| Compound | Symmetry | Case | Method | Remark | Result |
|---|---|---|---|---|---|
| Pt5Cu | Cmmm, #65 | neutral vacant copper site, 36-atom simulation cell | vdW-DF-C09 | - | DOS near E_F (about ±0.4 eV) 1.091 states/eV per atom |
| BaAu2AgGa(100) slab | I-4m2, #119 | 8.9 Å thick film | HSE06 | doubtful: it includes the strain energy of another functional's geometry | γ_surf 0.67 J/m2 |
| CaAu6Zn6 | C2/m, #12 | gallium at the zinc position (site 2 of 2), on 1 of 12 sublattice sites | PET-OMat-S (machine-learned potential) | - | substitution energy 0.12 eV |
| CaPtAl3 | Fmm2, #42 | - | HSE06 | - | bulk elastic modulus 83 GPa |
| HFeO2 | P1, #1 | cobalt at the iron position (site 2 of 2), on 1 of 16 sublattice sites | r²SCAN | - | net μ_spin per cell 1 μB; largest local magnetic moment (spin contribution) 3.949 μB |
| TiPtGa | P63/mmc, #194 | zirconium at the titanium position, on 1 of 12 sublattice sites | r²SCAN | - | DOS near E_F (about ±0.4 eV) 0.618 states/eV per atom |
| Ta2W2MoS10 | - | ultrathin sheet | PBEsol | - | electron affinity (EA) 5.68 eV |
| Sc2In3(100) slab | P4/m, #83 | 10.6 Å thick film | r²SCAN+D3(BJ) | - | work function φ 3.84 eV |